Simulation summary

Mo guest atoms at the symmetric (11-24)[1-100] tilt boundary of hcp Ru, with 1.55 solute atoms per square nanometre; r²SCAN (remark: this method missed its lab check); solute segregation energy from its most stable site in bulk Ru to the most favourable segregation site (negative for exothermic segregation): -0.16 eV